DFT results

| formula | system | theory | remark | mixing enthalpy ΔH_mix with respect to V₂Cl₃Br₃ and V₂F₃Br₃ in the same 2D structure [meV atom⁻¹] |
|---|---|---|---|---|
| V₂Cl₂FBr₃ | ultrathin sheet | r2SCAN | doubtful: the cell and its end members may not have kept one structure | -40.88 |